At the r2SCAN level, Ba₆Ca₆Mg(CO₃)₁₃ in R3, no. 146 shows a density of 3.71 g/cm³, an energy above competing phases of 2 meV/atom and a cohesive energy of 6.06 eV/atom. Experiment gives Ba6Ca6Mg(CO3)13 (benstonite, R-3) a density of 3.596 g/cm³.

According to r2SCAN, Pd₂Si in I4/mmm, no. 139 has a density of 8.71 g/cm³, a cohesive energy of 4.91 eV/atom and a states at Fermi level of 0.357 per eV per atom. Experiment gives Pd2Si (hexagonal, large cell, P-62m) a density of 9.46 g/cm³.